DFT results

β-pyrochlore CsOs<sub>2</sub>O<sub>6</sub>; MACE-MPA-0 (machine-learned potential); volume per atom: 15 Å³/atom
Ni4ZnO5 in Immm, +3% biaxial strain in the (001) plane; GGA-PBE; volume per atom: 10 Å³/atom